Simulation summary

When MoReSe4 (space group P-6m2) (under an applied pressure of 3 GPa) is calculated with SCAN, the density of states within about 0.2 eV of the Fermi energy is 0.437 states/eV per atom.
We ran DFT-PBE on LaNi2ZnSi (space group I4mm) and found that its density of states within about 0.2 eV of the Fermi energy is 0.871 states/eV per atom.
We ran DFT-PBE on ordered Hf0.5Ti0.5Ge (space group Pmma) (biaxially strained by +0.75% in the (001) plane) and found that its density of states within about 0.2 eV of the Fermi energy is 0.509 states/eV per atom, its strain energy E_s is 1.426 meV per atom and its average in-plane stress (tensile positive) is 1.803 GPa.
When AlBCSe (space group P3m1) is calculated with rev-vdW-DF2, the density of states within about 0.2 eV of the Fermi energy is 0.251 states/eV per atom and the average v_F is 9.511 10⁵ m/s.
We ran DFT-PBEsol on collapsed tetragonal CaFe2As2 (space group I4/mmm) (biaxially strained by -1.6% in the (110) plane) and found that its density of states within about 0.2 eV of the Fermi energy is 0.481 states/eV per atom, its strain energy E_s is 5.846 meV per atom and its average in-plane stress (tensile positive) is -3.726 GPa.
We ran DFT-PBE on CoAuNi2Ge4 (space group Pm) and found that its density of states within about 0.2 eV of the Fermi energy is 0.337 states/eV per atom.
We ran WC on Ta3W3N4 (space group P4mm) (ε_[001] = +0.75%, uniaxial) and found that its density of states within about 0.2 eV of the Fermi energy is 0.273 states/eV per atom.
We ran r2SCAN+rVV10 on Bi2SbTe3 (space group P-3m1) (-2.4% biaxial strain in the (0001) plane) (remark: doubtful) and found that its density of states within about 0.2 eV of the Fermi energy is 0.733 states/eV per atom.
When rock-salt ZrN (space group Fm-3m) is calculated with DFT-PBE, the density of states within about 0.2 eV of the Fermi energy is 0.342 states/eV per atom and the average v_F is 9.987 10⁵ m/s.
When SbVSe4 (space group P-6m2) (ε_[11-20] = +0.5%, uniaxial) is calculated with DFT (LDA), the density of states within about 0.2 eV of the Fermi energy is 0.515 states/eV per atom, the spin polarization P close to the Fermi level is -30.49 % and the maximum atom-resolved spin moment is 0.982 Bohr magnetons.
When BiMnTe3 (space group C2/m) is calculated with rev-vdW-DF2, the density of states within about 0.2 eV of the Fermi energy is 0.301 states/eV per atom and the maximum atom-resolved spin moment is 2.921 Bohr magnetons.
We ran DFT (LDA) on TaTi2Ni2Si3 (space group Pm) (in the unit cell of HfTi2Ni2Si3) and found that its density of states within about 0.2 eV of the Fermi energy is 0.930 states/eV per atom.